{"compound": "ZnAlGeN3", "space_group": "C222", "method": "r2SCAN", "density [g/cm³]": 5.22, "energy above competing phases [meV/atom]": 36, "cohesive energy [eV/atom]": 4.62}
{"compound": "Sc3ZnAl7Ge", "space_group": "Cmcm", "method": "r2SCAN", "volume [Å³ per atom]": 17.1}
{"compound": "Be3V2O8", "space_group": "C2", "method": "HSE06", "computed band gap [eV]": 4.51}
{"compound": "TiNb2", "space_group": "P-3m1", "method": "r²SCAN+rVV10", "density [g/cm³]": 7.38, "energy above competing phases [meV/atom]": 16, "cohesive energy [eV/atom]": 6.14, "states at Fermi level [per eV per atom]": 1.36}
{"compound": "Cs2Hg2ZnSnSb4", "space_group": "P3m1", "method": "HSE06", "magnetic moment [μB per atom]": 0.00}
{"compound": "BePO2N", "space_group": "Cm", "system": "(31-2) surface", "method": "r2SCAN", "remark": "may be polar", "surface energy [J/m²]": 1.72}
{"compound": "B19 WIr", "space_group": "Pmma", "method": "Meep, on r²SCAN", "contrast of the mask's dense lines [%]": 91.0, "mask's difference in best focus between two pitches [nm]": 9.4}
{"compound": "LaAsO4", "space_group": "I41/amd", "method": "a learned potential, quasi-harmonic to first order, on a structure that the potential relaxed and DFT didn't", "mean linear thermal expansion at 300 K by a learned potential [10⁻⁶/K]": 2.9, "mean linear thermal expansion from 300 to 1000 K by a learned potential [10⁻⁶/K]": 3.7, "mean Grüneisen parameter at 300 K by a learned potential": 0.49, "thermal pressure coefficient at 300 K by a learned potential [MPa/K]": 1.03, "thermal expansion along a at 300 K by a learned potential [10⁻⁶/K]": 1.4, "thermal expansion along b at 300 K by a learned potential [10⁻⁶/K]": 1.4}
{"compound": "AgCu2Sc3Se6", "space_group": "P31m", "system": "temperature: 300", "method": "r2SCAN", "lattice thermal conductivity along c at 300 K by the Boltzmann equation in r2SCAN [W/(m K)]": 0.72}
{"compound": "CuZnSe2", "space_group": "P3m1", "method": "r2SCAN", "density [g/cm³]": 5.55, "energy above competing phases [meV/atom]": 38, "cohesive energy [eV/atom]": 3.09, "states at Fermi level [per eV per atom]": 0.47}
{"compound": "Cs3SrSiS4I", "space_group": "P21/c", "system": "temperature: 300", "method": "r2SCAN", "lattice thermal conductivity along c at 300 K by the Boltzmann equation in r2SCAN [W/(m K)]": 0.30}
{"compound": "Hf2Al3", "space_group": "Fdd2", "system": "(331) face", "method": "r2SCAN", "surface energy [J/m²]": 2.00}
{"compound": "Bi2CoMnO6", "space_group": "C2/c", "method": "r²SCAN+U", "volume [Å³ per atom]": 11.9}
{"compound": "Li3MgCu2Si2", "space_group": "P-4m2", "method": "r2SCAN", "magnetic moment [μB per atom]": 0.00}
{"compound": "Zr3GeO", "space_group": "Cmcm", "method": "r2SCAN", "formation energy [eV per atom]": -1.62}
{"compound": "HfTaCN", "space_group": "R-3m", "system": "(01-15) face", "method": "r2SCAN", "surface energy [J/m²]": 1.93}